First-principles data

adsorbed CoH(PF₃) on Co/Si-terminated CoSi(100) by optB88-vdW//rev-vdW-DF2 (remark: the same calculation in rev-vdW-DF2 missed its lab check) -> ΔE_form (ref. Co(s), HF(g), PH₃(g), H₂(g)) -2.95 eV
CH₂ on CH₃/Ru(0001) at a precoverage of 6.9 CH₃/nm², supercell area of 1.02 nm² by rev-vdW-DF2 (remark: this method missed its lab check on clean surfaces) -> formation energy referenced to gas-phase CH₄ and H₂ 1.07 eV, ΔΔE_ads vs. clean surface (positive = weaker binding) 0.67 eV
SiCl2N(C(CH3)(NCH3))(CH3) adsorbed on Ni/Si-terminated NiSi(010) (axes b < a < c) by rev-vdW-DF2 (remark: this method missed its lab check) -> formation energy relative to CH₄(g), NH₃(g), SiH₄(g), HCl(g) and H₂(g) -0.07 eV
NH₂/TiSi(210) (Si termination, lattice parameters b < c < a) by RPBE//rev-vdW-DF2 (remark: the same calculation in rev-vdW-DF2 missed its lab check) -> formation energy referenced to gas-phase NH₃ and H₂ -0.27 eV